First-principles data

1. SrPdIrO6 (space group P-31c, trigonal): DFT (r2SCAN) energy above the convex hull 0.0 meV per atom, E_coh 4.60 eV/atom, D_calc 6.38 g/cm³, DFT+SOC formation energy -1.271 eV/atom